Calculated properties

NaVBr6 (space group F-43m) by PBEsol => mean atomic volume 30.8 Å^3/atom